DFT results

Formula  Case  Theory  Remark  log10 of the fractional coverage of physisorbed or chemisorbed intact molecules in equilibrium with the gas at 250 °C, not counting reactions
amorphous SiO2 with a methylated surface, used as a model of SiOCH, having 2.8 Si-CH3 and 1.4 OH per square nanometer  SiH3(NSi2H6) adsorbed, at a gas pressure of 10 Pa, in a 1.45 nm² simulation cell  transition-state theory on ωB97M-V//r2SCAN+rVV10  not checked against measurements; one patch of a glass that a learned potential made; the slab may have a lower form  -7.4